Simulation summary

HfRuTi2O8 (C2/m), on the lattice of HfZrTi2O8; WC; net magnetic moment μ: 0.2 μ_B/atom
Li2HgGeO4 (C2221), +3% uniaxial strain along [010]; DFT (PBEsol); volume per atom: 13 A^3/atom